Simulation summary

formula, space group, system, method, volume change [%]
Pb2GeSn, P3m1, at 1 GPa, r2SCAN, -2.502